Computed values

According to DFT-PBEsol, SnC [P-4m2] has a formation energy of 1.14 eV/atom.
According to WC, Ti3PtSi4 [#6] (remark: doubtful: it includes the strain energy of another functional's geometry) has a formation energy of -0.63 eV/atom.
At the DFT-PBEsol level, TaWCo3Ni3 [Amm2] shows a formation energy of -0.24 eV/atom.
At the DFT (LDA) level, TlAuS2 [#63] (remark: doubtful: it includes the strain energy of another functional's geometry) shows a formation energy of -0.12 eV/atom.
At the HSE06+D3(BJ) level, C2H6Zn [P21/c] (remark: doubtful: it includes the strain energy of another functional's geometry) shows a formation energy of -0.05 eV/atom.
According to DFT-HSE06, YGaH4F2 [#139] (remark: doubtful: it includes the strain energy of another functional's geometry) has a formation energy of -1.22 eV/atom.
At the DFT (LDA) level, C6F8O4 [#2] (remark: doubtful: it includes the strain energy of another functional's geometry) shows a formation energy of -1.47 eV/atom.
According to DFT (LDA), PbS [#139] has a formation energy of -0.62 eV/atom. When PbS (Fm-3m) is measured, the formation enthalpy is -100 kJ/mol (298 K).
At the DFT-PBEsol level, CrPt6Bi [#123] shows a formation energy of -0.09 eV/atom.
At the DFT (LDA) level, BaCu3O4 [#223] shows a formation energy of -1.13 eV/atom.
At the DFT-PBEsol level, Cu2SnS2Te [#44] shows a formation energy of -0.26 eV/atom.
At the DFT-PBEsol level, MgZnMo2O8 [#3] shows a formation energy of -2.14 eV/atom.
According to DFT-PBEsol, YTi2Ir2 [I4/mmm] has a formation energy of -0.78 eV/atom.
According to SevenNet-0 (machine-learned potential), Ti5GeSi2 [I4/mcm] has a formation energy of -0.78 eV/atom.
At the WC level, K8NaLi3As4 [#44] (remark: doubtful: it includes the strain energy of another functional's geometry) shows a formation energy of -0.49 eV/atom.
At the MACE-MPA-0 (machine-learned potential) level, GaAl4P5 [#119] shows a formation energy of -0.59 eV/atom.
At the DFT-PBEsol level, wolframite-type GaTaO4 shows a formation energy of -2.53 eV/atom.
At the DFT-r2SCAN level, ZnCrO2 [#65] (remark: doubtful: it includes the strain energy of another functional's geometry) shows a formation energy of -1.59 eV/atom.
At the r²SCAN+D3(BJ)-ATM level, C4H4O2 [#4] shows a formation energy of -0.32 eV/atom.
According to MACE-MPA-0 (machine-learned potential), CdSnO2 [#122] has a formation energy of -1.11 eV/atom.
At the PBEsol+D3(BJ) level, BeHg3TeS3 [#38] (remark: doubtful: it includes the strain energy of another functional's geometry) shows a formation energy of -0.33 eV/atom.
At the DFT-PBEsol level, BaAuCdGe2 [#119] shows a formation energy of -0.48 eV/atom.
According to PET-OMat-S (machine-learned potential), Fe2Co2Al3Si [#123] (P4/mmm-type order, 8% pairs of dissimilar atoms) has a formation energy of -0.50 eV/atom.
According to SevenNet-l3i5 (machine-learned potential), MgAg5P [P4/mmm] has a formation energy of -0.01 eV/atom.